formula; symmetry; theory; result
ZrCaSiO5; C2/c; r2SCAN; "mean net atomic charge of Ca from Bader analysis 1.65 e; mean net atomic charge of Zr from Bader analysis 2.72 e; mean net atomic charge of Si from Bader analysis 3.31 e; mean net atomic charge of O from Bader analysis -1.54 e"
Ga2Na2TeSe3; C2; r2SCAN+rVV10; effective mass of electrons 0.24 mₑ
CsPtP2O8; R-3; r2SCAN; E_f -1.8 eV per atom
PaLiAt6; C2; r2SCAN+rVV10; "number of 6d electrons per protactinium atom in filled states 2.8; band center ε_6d − E_VBM of occupied Pa states -2.99 eV; number of 5f electrons per protactinium atom in filled states 1.7; band center ε_5f − E_VBM of occupied Pa states -0.97 eV; number of 6p electrons per astatine atom in filled states 5.1; band center ε_6p − E_VBM of occupied At states -1.56 eV"
Mg3Ga2; R-3c; r2SCAN; "magnesium electric field gradient (V_zz) 1.24 ×10²¹ V/m²; magnesium electric field gradient (EFG) asymmetry parameter 0.16; Mg quadrupolar coupling constant C_Q (absolute value) 5.97 MHz; highest NQR transition frequency for Mg 1.78 MHz; gallium electric field gradient (V_zz) 5.37 ×10²¹ V/m²; gallium electric field gradient (EFG) asymmetry parameter 0.00"
PdCo2CsCl8; R-3; HSE06; "maximum absolute site-projected moment within Co spheres 2.55 μB; maximum absolute site-projected moment within Pd spheres 0.53 μB"
C14H4Cl2N2O6; P21/c; r2SCAN+rVV10 shifted to the HSE06 gap; "n (λ = 589 nm, E at 47° to a) 1.72; n (E ∥ b, λ = 589 nm) 2.16; n at 589 nm along the indicatrix axis 41° from the crystallographic c axis 2.18"
MnIrZn2; I4/mmm; r2SCAN; interband ε_2 averaged over 800–2500 nm 13
Hf2P2O12S; Cc; r2SCAN; "mean net atomic charge of Hf from Bader analysis 2.86 e; mean net atomic charge of P from Bader analysis 3.93 e; mean net atomic charge of S from Bader analysis 4.19 e; mean net atomic charge of O from Bader analysis -1.48 e"
GaZnNi6; P4/mmm; r2SCAN; "reflectivity at 450 nm 61 %; reflectivity at 550 nm 67 %; reflectivity at 633 nm 67 %; reflectivity at 650 nm 67 %"
NiCu4Zn3; Immm; r2SCAN; "Ni 3d partial density of states at the Fermi level per eV per Ni atom 0.40; Cu 3d partial density of states at the Fermi level per eV per Cu atom 0.065; Zn 3d partial density of states at the Fermi level per eV per Zn atom 0.007"
InZn3Mg4Ba2; P-4m2; r2SCAN; "d(log moment)/d(log volume) -0.39; bulk modulus of elasticity 33.4 GPa"
TiCr3Mg2S8; R-3m; r2SCAN+SOC; "Cr orbital moment for magnetization along the c axis -0.019 μB; Ti orbital moment for magnetization along the c axis -0.003 μB; chromium orbital moment m_orb for S ∥ a -0.019 μB; titanium orbital moment m_orb for S ∥ a -0.019 μB"
SnLa3Na3S8; R-3m; r2SCAN+rVV10; "electron density-of-states effective mass 0.42 mₑ; effective conduction band density of states (300 K) 6.9e+18 cm⁻³; spacing of the two lowest CBs 1.82 eV; effective mass (holes) 2.3 mₑ; hole DOS effective mass 7.3 mₑ; valence band effective density of states N_v at 300 K 5e+20 cm⁻³"
La2Y2Ru; C2/m; r2SCAN; "bulk resistivity times mean free path along the axis where the product is largest 40.6 ×10⁻¹⁶ Ω m²; current spin polarization -11 %"
Sc8MgIr2; C2/m; r2SCAN; second-order elastic constant C46 -7.3 GPa